Calculated properties

Within HSE, the Bi2GeS4 (100) surface (No. 62) (S-terminated, with Ge beneath, from the bulk band edges) is found to have an electron affinity (EA) of 4.43 eV. the Sr2MgH6 (10-10) surface (No. 164) (H-terminated, with Sr beneath, from the bulk band edges) was studied in HSE, where its electron affinity (EA) equals -0.17 eV.